DFT results

transition-state theory on optB88-vdW//r2SCAN+rVV10 (no better than guessing on published processes) run on bare Ru(0001) vs. methylated amorphous SiO2 standing in for SiOCH, σ(Si-CH3) = 2.8 nm⁻², σ(OH) = 1.4 nm⁻², initial uptake of dicarbonyl(cyclopentadienyl)(ethyl)ruthenium after the inhibitor acetylacetone (enol) (100 Pa; a full layer wherever it stays), precursor pressure of 10 Pa (remark: r2SCAN+rVV10 missed its lab check on sticking probabilities; first steps on ideal surfaces, not a film's selectivity; one patch of a glass that a learned potential made; the slab may have a lower form; this approach missed its lab check on selectivity; uptake on Ru(0001) may be too high) finished: decadic logarithm of the uptake rate ratio r(Ru(0001))/r(SiOCH) at 150 °C = 1.8, decadic logarithm of the uptake rate ratio r(Ru(0001))/r(SiOCH) at 250 °C = 0.2, decadic logarithm of the uptake rate ratio r(Ru(0001))/r(SiOCH) at 350 °C = -0.7